* InGaZnO₄ in the amorphous state, O atom (bonded to 3 Ga at 1.87 to 1.93 Å), pristine structure from quench run 3: r²SCAN (remark: such values missed their lab check; a learned potential made the glass) quadrupole coupling C_Q of ¹⁷O 5.22 MHz, field-gradient asymmetry η 0.27